DFT results

When rhombohedral GaLuB₂O₆ (R3̄) is calculated with WC (remark: doubtful: it includes the strain energy of another functional's geometry), the mixing energy relative to LuBO₃ and GaBO₃ in the R3̄c structure is -2.434 meV per atom.